Computed values

Task: estimate the r2SCAN meta-GGA result for B2 RhAl in Pm3̄m (T = 600 K).
Answer: Λ_median of heat-carrying phonons 22 nm, median group speed of heat-conducting phonon modes 3.1 km/s and median phonon scattering time for heat-carrying modes 6.5 ps

Task: estimate the r2SCAN+SOC result for electrons in Ca2In2O5 in Ima2.
Answer: Seebeck coefficient (1e+18 cm⁻³ doping, 600 K) -453 μV/K, Seebeck coefficient (1e+19 cm⁻³ doping, 600 K) -259 μV/K and Seebeck coefficient (1e+20 cm⁻³ doping, 600 K) -98 μV/K

Q: What does r2SCAN meta-GGA give for La11Y5O24 in C2?
A: The average LO phonon energy is 66 meV.

Q: What does r2SCAN meta-GGA give for SrAl2Ge2O8 in P-3 (at 600 K)?
A: The phonon frequency below which 50% of the heat is carried for a grain size of 100 nm is 72 1/cm and the phonon frequency below which 90% of the heat is carried for a grain size of 100 nm is 301 1/cm.